First-principles data

K$_2$(NO$_3$)(N$_3$) (Amm2)
functional: DFT (r2SCAN)
calculated electronic band gap: 1.99 eV